r2SCAN+rVV10 predicts that monoclinic C₁₄H₁₄AgN₅O₃ (P2/c) has a mean Bader basin volume (Ag) of 23.0 Å³, a mean Bader basin volume (C) of 10.0 Å³, a mean Bader basin volume (O) of 15.9 Å³, a mean Bader basin volume (N) of 11.9 Å³ and a mean Bader basin volume (H) of 6.2 Å³. r²SCAN predicts that rhombohedral YMg₂Pt₉ (R3̄m) has a mean Bader basin volume (Y) of 15.0 Å³, a mean Bader basin volume (Mg) of 6.3 Å³ and a mean Bader basin volume (Pt) of 20.4 Å³. r²SCAN predicts that hexagonal V₃WS₆ (P6₃22) has a mean Bader basin volume (W) of 13.9 Å³, a mean Bader basin volume (V) of 9.4 Å³ and a mean Bader basin volume (S) of 19.9 Å³. r²SCAN gives Fe2As3Te (Pm) a mean Bader basin volume (Fe) of 11.2 Å³, a mean Bader basin volume (As) of 18.9 Å³ and a mean Bader basin volume (Te) of 22.6 Å³. r²SCAN predicts that tetragonal Zr₂Pt₉Ag (P4/mmm) has a mean Bader basin volume (Zr) of 11.3 Å³, a mean Bader basin volume (Pt) of 17.4 Å³ and a mean Bader basin volume (Ag) of 13.9 Å³. r2SCAN+rVV10 gives monoclinic Ba₆Rh₂Cu (C2/m) a mean Bader basin volume (Ba) of 44.0 Å³, a mean Bader basin volume (Rh) of 40.5 Å³ and a mean Bader basin volume (Cu) of 38.2 Å³. r2SCAN+rVV10 gives orthorhombic Sr₂ZnSbAs (Cmc2₁) a mean Bader basin volume (Sr) of 20.9 Å³, a mean Bader basin volume (Zn) of 18.5 Å³, a mean Bader basin volume (Sb) of 44.9 Å³ and a mean Bader basin volume (As) of 40.9 Å³. r²SCAN predicts that tetragonal ScNi₂Cu₄ (I4/mmm) has a mean Bader basin volume (Sc) of 10.5 Å³, a mean Bader basin volume (Ni) of 12.2 Å³ and a mean Bader basin volume (Cu) of 13.2 Å³. r²SCAN predicts that orthorhombic Ca₃Zn₄Sn₄ (Immm) has a mean Bader basin volume (Ca) of 15.1 Å³, a mean Bader basin volume (Zn) of 19.0 Å³ and a mean Bader basin volume (Sn) of 33.5 Å³. r²SCAN predicts that rhombohedral K₃Na₃ZnF₈ (R3̄m) has a mean Bader basin volume (K) of 18.3 Å³, a mean Bader basin volume (Na) of 8.4 Å³, a mean Bader basin volume (Zn) of 8.8 Å³ and a mean Bader basin volume (F) of 16.6 Å³. r2SCAN+U+rVV10 predicts that MnH2Cl4 (C2/m) has a mean Bader basin volume (Mn) of 11.4 Å³, a mean Bader basin volume (H) of 3.3 Å³ and a mean Bader basin volume (Cl) of 30.0 Å³. r²SCAN gives rhombohedral La₃SnO₆ (R3̄) a mean Bader basin volume (La) of 20.1 Å³, a mean Bader basin volume (Sn) of 16.2 Å³ and a mean Bader basin volume (O) of 16.4 Å³. r2SCAN+U predicts that triclinic SnVO(PO₄) (P1̄) has a mean Bader basin volume (Sn) of 20.6 Å³, a mean Bader basin volume (V) of 8.2 Å³, a mean Bader basin volume (P) of 2.8 Å³ and a mean Bader basin volume (O) of 13.9 Å³. r²SCAN gives Sr2RhPdN (P4/mmm) a mean Bader basin volume (Sr) of 18.6 Å³, a mean Bader basin volume (Rh) of 24.6 Å³, a mean Bader basin volume (Pd) of 33.4 Å³ and a mean Bader basin volume (N) of 12.8 Å³. r²SCAN predicts that cubic LiVOsGe (F4̄3m) has a mean Bader basin volume (Li) of 2.9 Å³, a mean Bader basin volume (V) of 10.8 Å³, a mean Bader basin volume (Os) of 22.4 Å³ and a mean Bader basin volume (Ge) of 16.2 Å³. r2SCAN+U+rVV10 predicts that triclinic Mn₂F₇ (P1̄) has a mean Bader basin volume (Mn) of 7.2 Å³ and a mean Bader basin volume (F) of 14.3 Å³. r²SCAN predicts that LiEu2H4 (I4/mmm) has a mean Bader basin volume (Li) of 3.2 Å³, a mean Bader basin volume (Eu) of 21.9 Å³ and a mean Bader basin volume (H) of 10.2 Å³. r2SCAN+rVV10 gives triclinic C₁₁H₂₀N₂O₃ (P1) a mean Bader basin volume (C) of 7.6 Å³, a mean Bader basin volume (H) of 6.2 Å³, a mean Bader basin volume (O) of 18.1 Å³ and a mean Bader basin volume (N) of 10.6 Å³. r²SCAN predicts that monoclinic Sc₃Hf₂TaN₆ (C2/m) has a mean Bader basin volume (Sc) of 8.8 Å³, a mean Bader basin volume (Hf) of 10.7 Å³, a mean Bader basin volume (Ta) of 11.5 Å³ and a mean Bader basin volume (N) of 12.6 Å³. r²SCAN gives monoclinic Ta₄W₂Al₃C₃ (C2/c) a mean Bader basin volume (Ta) of 14.7 Å³, a mean Bader basin volume (W) of 18.2 Å³, a mean Bader basin volume (Al) of 13.7 Å³ and a mean Bader basin volume (C) of 10.0 Å³. r²SCAN gives orthorhombic YMn₁₀Fe₂ (C222₁) a mean Bader basin volume (Y) of 15.5 Å³, a mean Bader basin volume (Mn) of 15.0 Å³ and a mean Bader basin volume (Fe) of 15.3 Å³. r²SCAN predicts that orthorhombic La₃Ir₃Si₇ (Amm2) has a mean Bader basin volume (La) of 20.6 Å³, a mean Bader basin volume (Ir) of 24.5 Å³ and a mean Bader basin volume (Si) of 15.8 Å³. r2SCAN+rVV10 predicts that ThNI (P4/nmm) has a mean Bader basin volume (Th) of 20.6 Å³, a mean Bader basin volume (N) of 13.7 Å³ and a mean Bader basin volume (I) of 43.9 Å³. r²SCAN gives Sr3Pd2Ge4 (C2/m) a mean Bader basin volume (Sr) of 19.9 Å³, a mean Bader basin volume (Pd) of 27.4 Å³ and a mean Bader basin volume (Ge) of 26.8 Å³.